Within r²SCAN with HSE06 band edges, a substitutional Sb impurity at the Ga site in 3C-GaP is found to have a zero-phonon line energy E<sub>ZPL</sub> for capture of an electron by the defect with charge +2 of 1.34 eV, a reorganisation energy λ for electron capture by a centre of charge +2 of 0.31 eV, an average phonon energy for electron capture in charge state +2 of 36 meV, a Huang–Rhys factor S (lower bound, electron capture, q = +2) of 8.7, a classical barrier height E<sub>b</sub> for radiationless electron capture at defect charge +2 of 0.85 eV and an emission FWHM at room temperature for electron capture in charge state +2 of 0.32 eV.
the reaction HCOOH* + Cl* → HCOO* + HCl* on Cu(111) was studied in harmonic transition-state theory on rev-vdW-DF2 (remark: this method missed its lab check on barriers), where its log10 k<sub>fwd</sub> (s⁻¹ per site, unit coverages) at 200 °C equals 6.2, its log10 k<sub>fwd</sub> (s⁻¹ per site, unit coverages) at 300 °C equals 7.4, its log10 k<sub>fwd</sub> (s⁻¹ per site, unit coverages) at 400 °C equals 8.3 and its log10(k<sub>rev</sub>/s⁻¹) at 300 °C, per site at unit coverages equals 12.0.
Within HISS + transition-state theory with a kT/h prefactor, a Si dangling bond (backed by three Si, a centre of the Pb family) near the interface of SiO<sub>2</sub>/Si<sub>0.75</sub>Ge<sub>0.25</sub>(110) interface with the Si<sub>0.75</sub>Ge<sub>0.25</sub> strained to Si (0.7 Å into the Si0.75Ge0.25 from interface 2, total charge +1, reaction: Si-H → bare Si + H in a nearby bond) (remark: one path at one site in one model; may include a change elsewhere in the stack; the same calculation in HSE06 missed its lab check) is found to have a base-10 logarithm of the reverse rate constant (s⁻¹) including zero-point energy at 125 °C of 3.2 and a base-10 logarithm of the reverse rate constant (s⁻¹) including zero-point energy at 400 °C of 7.4.
CH4 adsorbed on Al-terminated θ-CuAl2(001) precovered with 4.1 CH3 per nm² (1.46 nm² cell) was studied in rev-vdW-DF2 (remark: the surface itself rearranges), where its intra-adsorbate C–H bond length equals 1.10 Å.
Within r²SCAN+rVV10, the reaction SiH2(g) → SiH2* (addition to dangling bonds; one Si atom bonds to the bare site) at a bare C atom on otherwise H-covered (000-1) surface of 4H-SiC (neighbouring C capped by H, 0.98 nm² simulation cell) is found to have a Si-C bond length of the newly formed bond in the product of 1.86 Å.
gallium-doped Hf<sub>0.5</sub>Zr<sub>0.5</sub>O<sub>2</sub>, antipolar orthorhombic phase (Pbca), 6.25% of cation sites doped, 1.56% of oxygen sites vacant as compensation (Hf<sub>15</sub>Zr<sub>15</sub>Ga<sub>2</sub>O<sub>63</sub> SQS supercell, one configuration, matched to the polar phase's (001) plane at -3% biaxial strain, own lowest-energy orientation) was studied in r²SCAN+rVV10, where its average Bader charge of Ga equals 2.01 e, its average Bader charge of Hf equals 2.72 e, its average Bader charge of Zr equals 2.68 e and its average Bader charge of O equals -1.35 e.
Within PW6B95-D3(BJ)//ωB97X-D3(BJ), gaseous RhHCl3I (remark: the singlet is spin-contaminated, so the true gap may be twice this; a species has a lower, rearranged form) is found to have a S–T gap (E<sub>singlet</sub> − E<sub>triplet</sub>) of 4.0 kJ/mol.
Within r²SCAN on r²SCAN+rVV10 geometries, a surface O atom (bonded to Zn and 2 Ga, and to In of the adsorbate; 0.5 Å below the adsorbate-free surface's top heavy atom) beside the adsorbed product of the step O-In(acac)2* + H2O → O-In(OH)(acac)* + Hacac (earlier: In(acac)3 binds at O-H and loses acac as Hacac) on a-InGaZnO<sub>4</sub> functionalized with OH at 6.9 groups/nm² (surface concentration Γ = 0.86 nm⁻²) (remark: one small patch, and a learned potential made the glass; the surface is metastable, as it has a lower form; the product may have lower forms) is found to have a Bader atomic charge q(O) in the electronic ground state of -1.29 e and a QTAIM charge of O in the presence of the core hole, including the hole's charge of -0.81 e.
an O vacancy near the interface of Al2O3 on cation-terminated In0.5Ga0.5As(001) (5.8 Å into the amorphous Al2O3 from interface 1, the upper cation-terminated (001) face of In0.5Ga0.5As against Al2O3, total charge +1, reaction: H in the O vacancy → the vacancy + H on a nearby anion) was studied in HSE06 (remark: one path at one site in one model; the products have a lower arrangement; not checked against measurements), where its reverse energy barrier equals 0.16 eV and its energy difference between final and initial states, E<sub>f</sub> − E<sub>i</sub> equals 2.24 eV.
Within RPBE ΔSCF on r²SCAN+rVV10 geometries, a C atom (in C11H13Hf; bonded to 2 C and Hf, and to 2 Mo of the surface) of reacted HfCp2Me2 (split into C11H13Hf (on Mo) and CH3 (on Mo)) on adsorbate-free Mo (110) facet (surface concentration Γ = 0.89 nm⁻²) (remark: not checked against measurements; other products may be lower) is found to have a core-level C 1s binding-energy shift (relative to C bonded to H, 2 C and Hf in gaseous HfCp2Me2, after adding the adsorbate-free surface's work function) of -1.36 eV.
Within HSE06, H interstitial near the amorphous SiO<sub>2</sub>/amorphous InGaZnO<sub>4</sub> interface (1.9 Å from interface 2 in a-InGaZnO<sub>4</sub>, bonded to 1 O for q = +1 and to 1 O for q = -1) (remark: one site in one model; the H stays a proton, with its electrons on the stack's own atoms; this method missed its lab check) is found to have an isotropic part of the 69Ga hyperfine tensor at the atom with the largest spin, charge state 0 of 1535.9 MHz.
Within HSE06, interstitial N in alpha-Al2O3 (R-3c) (charge +1, spin 1, about C1 symmetry, nucleus: Al with 6 O at 1.79 to 1.99 Å, 2.4 Å from the atom with the most spin) (remark: a lower, rearranged state exists; the ground state is unsure; the isotropic part lacks core polarization) is found to have an a<sub>iso</sub>(²⁷Al) of 11.0 MHz and a b(²⁷Al) = (A<sub>∥</sub> − A<sub>iso</sub>)/2 of 2.11 MHz.
rutile TiO2 with 1 Al for Ti and 1 Ta for Ti in 16 formula units (lowest arrangement found, stress-free, space group Fmmm, the ideal rutile cell's axes a ≤ b) was studied in LDA (remark: not checked against measurements), where its a-axis lattice constant equals 4.551 Å, its b equals 4.551 Å, its c-axis length equals 2.922 Å, its cell volume per formula unit equals 30.25 Å^3 and its largest absolute difference between a cell angle and 90° equals 0.1 deg.
The reaction [C4H9S]* + Ru(EtCp)(NC4H4) → EtCp* + [C4H9S]Ru(NC4H4) (Ru(EtCp)(NC4H4) = (ethylcyclopentadienyl)(pyrrolyl)ruthenium) at a full inhibitor layer of butanethiol (bound by BuSH → C4H9S* + ½ H2; 5.7 per nm²) on bare (0001) face of ruthenium (1.57 nm² supercell) was studied in rev-vdW-DF2//r²SCAN+rVV10 (remark: not checked against measurements; a structure isn't fully relaxed; an inhibitor lifts off the surface, over an unknown barrier; from a constrained structure, not a true saddle; its electronic state is in doubt), where its transition-state energy referenced to the reactants at infinite separation equals 5.74 eV and its activation energy from the adsorbed state equals 6.19 eV.
dissociative electron attachment to gas-phase InCl<sub>2</sub>(OH) yielding InCl(OH)⁻ + Cl was studied in r²SCAN-D4//ωB97X-D3(BJ) (remark: not checked against measurements), where its 0 K thermochemical threshold energy equals 0.82 eV.
The etch step (*Ge)SiF3 + HF(g) → *GeH + SiF4(g) (HF breaking the last Si-Ge back bond; once the site has reacted with 2 F2; Ge in place of two of the site's Si neighbours) on (2×1)-reconstructed Si(100) carrying one F on every dimer atom (1.18 nm² surface cell) was studied in rev-vdW-DF2//r²SCAN+rVV10 (remark: r2SCAN+rVV10 missed its lab check on barriers; a barrierless path may exist; a higher saddle may lie on the way; a lower path may exist; other bonds change too; the saddle covers only a later part of the step), where its activation energy from the initial state equals 1.24 eV and its energy of the TS referenced to the separated reactants equals 0.27 eV.
gaseous GeF2Cl2 (name: dichlorodifluorogermane) was studied in ωB97M-V//ωB97X-D3(BJ), where its chlorine 3p content of the orbital vacated by vertical electron removal equals 99 % and its RMS radius of the orbital vacated by vertical ionization equals 2.0 Å.
Vacancy-mediated Li diffusion in TaSi<sub>2</sub> (P6<sub>2</sub>22) (on the Si sublattice, in a pair with one Si vacancy) was studied in r2SCAN (remark: not checked against measurements; a lower, disordered structure isn't counted; activation energies built on it missed their lab check), where its diffusion barrier along [001] equals 0.70 eV, its upper bound on the migration barrier for three-dimensional diffusion equals 1.41 eV and its energy of the highest solute–vacancy exchange transition state above the lowest-energy solute–vacancy pair equals 0.24 eV.
Within HSE06-D3(BJ)//r²SCAN+rVV10 with a CCSD(T) cluster correction, the etch step (*Ge)(*GeH)2GeH + HBr(g) → (*Ge)(*GeH)2GeBr + H2(g) (HBr replacing H) on Ge(110), with one H on each top Ge atom (1.36 nm² cell) (remark: r2SCAN+rVV10 missed its lab check on barriers; includes a rearrangement after desorption) is found to have a largest forward energy span between any two states of the reaction profile, including desorption of 1.46 eV.
Within r²SCAN+rVV10//rev-vdW-DF2, PF<sub>3</sub>* dissociation to PF<sub>2</sub>* + F* on the CoSi(100) surface exposing both Co and Si (remark: the same calculation in rev-vdW-DF2 missed its lab check; the slab's lower magnetic state isn't used) is found to have an activation energy from the adsorbed reactant of 0.90 eV and a transition-state energy relative to the gas-phase reactant of -1.33 eV.
Within r²SCAN molecular dynamics, the recoil ejection of OH from the surface of hydroxylated monoclinic ZrO2(-111), with 4.5 bridging OH per nm² (1.33 nm² cell, 0 K, one simulation of a 6.595 eV kick along the outward normal to the whole OH unit, which is anchored by 2 O-Zr bonds and whose O sits 0.39 Å below the top atom) (remark: the fragment may still share charge with the slab where its flight was stopped) is found to have a ΔE<sub>pot</sub> at 6.37 fs of 0.89 eV, a ΔE<sub>pot</sub> at 13.41 fs of 2.19 eV, a ΔE<sub>pot</sub> at 20.04 fs of 3.02 eV, a ΔE<sub>pot</sub> at 28.89 fs of 3.76 eV, a ΔE<sub>pot</sub> at 39.39 fs of 4.23 eV and a ΔE<sub>pot</sub> at 49.89 fs of 4.47 eV.
Within HSE06 on r²SCAN geometries, an O atom (bonded to 2 In and 1 Ga at 1.84 to 2.12 Å) in amorphous InGaO_x (In/Ga = 1/1) (quenched, defect-free, sample ID 3) (remark: such values missed their lab check; a learned potential made the glass) is found to have a ¹⁷O quadrupolar coupling constant C_Q of 4.05 MHz.
Within transition-state theory on HSE06-D3(BJ)//r²SCAN+rVV10, the reaction [C2H3O2]* + Mo(cht)(CO)3 → [C2H3O2]Mo(cht)(CO)2* + CO (Mo(cht)(CO)3 = tricarbonyl(cycloheptatriene)molybdenum) at a full inhibitor layer of acetic acid (bound by AcOH + NH2* → C2H3O2* + NH3; 4.3 per nm²) on a-Si<sub>3</sub>N<sub>4</sub> with 4.3 NH<sub>2</sub>/nm² and 4.3 NH/nm² (lateral cell area 1.16 nm², under 10 Pa of gas) (remark: not checked against measurements; an unconfirmed saddle; its edge-sharing tetrahedra may be unusually reactive; one patch of a glass that a learned potential made; the slab has a lower form; with estimated vibrations) is found to have a log10 of the site-normalized net reaction rate in s⁻¹ at 150 °C, with competing channels neglected of -13.7, a log10 of the site-normalized net reaction rate in s⁻¹ at 250 °C, with competing channels neglected of -11.3 and a log10 of the site-normalized net reaction rate in s⁻¹ at 350 °C, with competing channels neglected of -9.6.
the gas-phase dissociative electron attachment e⁻ + MoEtCl → MoCl⁻ + C2H5 was studied in r²SCAN-D4//ωB97X-D3(BJ) (remark: not checked against measurements; a ground state's spin is unsure), where its 0 K thermochemical threshold energy equals 1.20 eV.
Within RPBE-D3//r²SCAN+rVV10, TiCl<sub>4</sub> adsorbed on hydroxylated bixbyite Y<sub>2</sub>O<sub>3</sub>(111) with 3.1 × 10¹⁴ bridging OH per cm² (0.52 intact molecules per nm²) (remark: not checked against measurements; at best metastable, as a reacted form is lower in r2SCAN+rVV10) is found to have a binding energy to the surface (negative if bound) of -2.83 eV.
gaseous Ta(NtBu)Br (name: bromo(tert-butylimido)tantalum) was studied in ωB97M-V without VV10//ωB97X-D3(BJ) (remark: not checked against measurements; a ground state's spin is unsure; spin-contaminated), where its mean electronic polarisability at zero frequency equals 21.0 Å^3.
Within optB88-vdW//rev-vdW-DF2, CH<sub>3</sub>I* dissociation to CH<sub>3</sub>* + I* on the CoAl(110) surface exposing both Al and Co (remark: the same calculation in rev-vdW-DF2 missed its lab check; the program warned about an electronic state) is found to have an activation energy from the adsorbed reactant of 0.47 eV and a transition-state energy relative to the gas-phase reactant of -0.49 eV.
Within ωB97M-V//ωB97X-D3(BJ), gaseous SrCl (name: strontium monochloride) (remark: not checked against measurements) is found to have a vertical ionisation energy (VIE) of 5.54 eV, an adiabatic ionisation energy of 5.49 eV, a vertical electron affinity (VEA) of 1.11 eV, an adiabatic electron affinity of 1.17 eV and an anion vertical electron detachment energy (VEDE) of 1.18 eV.
Within r2SCAN, an In atom (bonded to 6 O at 2.08 to 2.49 Å) in amorphous indium gallium zinc oxide with an atomic ratio of In:Ga:Zn = 2:1:2 (quenched, defect-free, sample ID 2) (remark: such values missed their lab check, which had only other elements; a learned potential made the glass) is found to have a C_Q(¹¹⁵In) of 267 MHz and an EFG asymmetry parameter η of 0.55.
Within rev-vdW-DF2, (3-aminopropyl)triethoxysilane adsorbed on TiN(111), with a full layer of O in the places of the next N (0.68 intact molecules per nm²) (remark: an idealized termination; a bond of the surface opens) is found to have a shortest bond length between an N atom of the adsorbate and an Ti atom of the surface of 2.09 Å.
Within ωB97M-V//ωB97X-D3(BJ), the gas-phase dissociation GaMe(SMe) → GaMe + SMe (remark: not checked against measurements) is found to have a D_0 of 1.74 eV.
Within scalar-relativistic r²SCAN, a free pair of neutral bromine and tellurium atoms (lowest-energy state found, with respect to the isolated atoms) (remark: not checked against measurements) is found to have an interaction energy at a separation of 2.2 Å of -1.841 eV and an interaction energy at a separation of 2.4 Å of -2.510 eV.